With HSE06 (partly with r²SCAN force constants) + T-matrix and Boltzmann transport, we obtain for a P_{Ga} center in zinc blende GaAs in F-43m, No. 216 (charge state 0, 1×10²⁰ defects per cm³) (remark: the same calculation in r2SCAN missed its lab check; from a small supercell, whose images affect the defect strongly; the force constants are rough) a reduction in lattice thermal conductivity at room temperature of 65 % and a thermal resistivity increment ΔW (300 K) of 40 m K/kW.
Calculations on a Zr_{Si} center in beta-Si3N4 in P6_3/m, No. 176 (neutral defects, 1 × 10²⁰ cm⁻³, directionally averaged) with HSE06 (partly with r²SCAN force constants) + T-matrix and Boltzmann transport (remark: the same calculation in r2SCAN missed its lab check; may not be converged in the phonon mesh; this method makes the pure crystal's conductivity far too high; a defect's relative effect may be much too large) yield a reduction in lattice thermal conductivity at room temperature of 67 %.
With HSE06 (partly with r²SCAN force constants) + T-matrix and Boltzmann transport, we obtain for a Zn_{Ga} center in zinc blende GaP (charge state -1, free-carrier scattering neglected, defect concentration 1 × 10²⁰ cm⁻³) (remark: the same calculation in r2SCAN missed its lab check on dopants that give free carriers; the defect's scattering is probably a little low) a reduction in lattice thermal conductivity at room temperature of 16 % and a thermal resistivity increment ΔW (300 K) of 1.7 m K/kW.
With r²SCAN + T-matrix and Boltzmann transport, we obtain for a Bi_{C} center in 4H-SiC (4H, hex. C site, net charge +1, 1E+20 defects/cc, excl. free-carrier scattering, orientation avg.) (remark: this method missed its lab check on dopants that give free carriers; the defect's scattering is probably a little low) a reduction in lattice thermal conductivity at room temperature of 72 % and a thermal resistivity increment ΔW (300 K) of 5.9 m K/kW.
Calculations on a Nb_{Si} center in zinc blende GeSi (ordered cell, 1 × 10²⁰ defects per cm³, each with charge -1 and 2 unpaired electrons, no phonon scattering by free carriers) with PBEsol (partly with r²SCAN force constants) + T-matrix and Boltzmann transport (remark: the same calculation in r2SCAN missed its lab check on dopants that give free carriers; leaves out scattering by the defect's spin or reorientation; from a small supercell, whose images affect the defect strongly; the real, disordered material conducts heat much less well) yield a reduction in lattice thermal conductivity at room temperature of 66 % and a thermal resistivity increment ΔW (300 K) of 18 m K/kW.
Calculations on a Mg_{Zn} center in zincite (ZnO) (neutral defects, 1 × 10²⁰ cm⁻³, directionally averaged) with r²SCAN + T-matrix and Boltzmann transport (remark: this method missed its lab check) yield a reduction in lattice thermal conductivity at room temperature of 10 % and a thermal resistivity increment ΔW (300 K) of 2.3 m K/kW.
With r²SCAN + T-matrix and Boltzmann transport, we obtain for a Hf_{B} center in zinc blende BP in F-43m, No. 216 (1E20 defects/cm3 of charge +1, Hf relaxes away from the ideal site, phonon scattering by carriers not included) (remark: this method missed its lab check on dopants that give free carriers) a reduction in lattice thermal conductivity at room temperature of 80 % and a thermal resistivity increment ΔW (300 K) of 8.2 m K/kW.
With HSE06 (partly with r²SCAN force constants) + T-matrix and Boltzmann transport, we obtain for interstitial Fe in C in Fd-3m (charge -2, no free-carrier scattering, 1e20 defects/cm³) (remark: the same calculation in r2SCAN missed its lab check on dopants that give free carriers; from a small supercell, whose images affect the defect strongly) a reduction in lattice thermal conductivity at room temperature of 82 % and a thermal resistivity increment ΔW (300 K) of 1.8 m K/kW.
With PBEsol (partly with r²SCAN force constants) + T-matrix and Boltzmann transport, we obtain for Sb on B's site in BN in F-43m (charge +2, no free-carrier scattering, 1e20 defects/cm³) (remark: the same calculation in r2SCAN missed its lab check on dopants that give free carriers; the defect's scattering is probably a little low; from a small supercell, whose images affect the defect strongly) a reduction in lattice thermal conductivity at room temperature of 65 % and a thermal resistivity increment ΔW (300 K) of 2.1 m K/kW.
Calculations on a Ti_{i} center in diamond cubic Si (charge state +1, 3 unpaired electrons, free-carrier scattering neglected, defect concentration 1 × 10²⁰ cm⁻³) with PBEsol (partly with r²SCAN force constants) + T-matrix and Boltzmann transport (remark: the same calculation in r2SCAN missed its lab check on dopants that give free carriers; leaves out scattering by the defect's spin or reorientation) yield a reduction in lattice thermal conductivity at room temperature of 37 % and a thermal resistivity increment ΔW (300 K) of 4.5 m K/kW.
With PBEsol (partly with r²SCAN force constants) + T-matrix and Boltzmann transport, we obtain for a H_{O} center in GaInZnO4 in R3m, No. 160 (ordered structure, O site coordinated by 1 Ga and 3 Zn, +1 charge state, electron-phonon scattering neglected, defect concentration 1×10²⁰ cm⁻³, directionally averaged) (remark: the same calculation in r2SCAN missed its lab check on dopants that give free carriers; the defect's scattering is probably a little low; the real, disordered material conducts heat much less well; probably a little high, from the phonon mesh) a reduction in lattice thermal conductivity at room temperature of 17 % and a thermal resistivity increment ΔW (300 K) of 8.6 m K/kW.
With HSE06 (partly with r²SCAN force constants) + T-matrix and Boltzmann transport, we obtain for Co on Al's site in zinc-blende AlAs in F-43m (charge -1, 3 unpaired electrons, no free-carrier scattering, 1e20 defects/cm³) (remark: the same calculation in r2SCAN missed its lab check on dopants that give free carriers; the defect's scattering is probably a little low; leaves out scattering by the defect's spin or reorientation) a reduction in lattice thermal conductivity at room temperature of 42 % and a thermal resistivity increment ΔW (300 K) of 7.3 m K/kW.
With r²SCAN + T-matrix and Boltzmann transport, we obtain for Sr on Ga's site in wurtzite GaN in P63mc (charge -1, no free-carrier scattering, 1e20 defects/cm³, averaged over directions) (remark: this method missed its lab check on dopants that give free carriers; the defect's scattering is probably a little low) a reduction in lattice thermal conductivity at room temperature of 59 % and a thermal resistivity increment ΔW (300 K) of 5.9 m K/kW.
With r²SCAN + T-matrix and Boltzmann transport, we obtain for Sc on Mg's site in MgO in Fm-3m (charge +1, no free-carrier scattering, 1e20 defects/cm³) (remark: this method missed its lab check on dopants that give free carriers; the defect's scattering is probably a little low) a reduction in lattice thermal conductivity at room temperature of 9.8 % and a thermal resistivity increment ΔW (300 K) of 2.0 m K/kW.
With HSE06 (partly with r²SCAN force constants) + T-matrix and Boltzmann transport, we obtain for a Co_{In} center in bixbyite In2O3 (1 × 10²⁰ cm⁻³ neutral defects on S6 indium sites) (remark: the same calculation in r2SCAN missed its lab check) a reduction in lattice thermal conductivity at room temperature of 4.5 % and a thermal resistivity increment ΔW (300 K) of 3.7 m K/kW.
With HSE06 (partly with r²SCAN force constants) + T-matrix and Boltzmann transport, we obtain for Al on Ga's site in beta-Ga2O3 in C2/m (tetrahedral Ga site, neutral, 1e20 defects/cm³, averaged over directions) (remark: the same calculation in r2SCAN missed its lab check; probably a little high, from the phonon mesh) a reduction in lattice thermal conductivity at room temperature of 3.6 % and a thermal resistivity increment ΔW (300 K) of 2.3 m K/kW.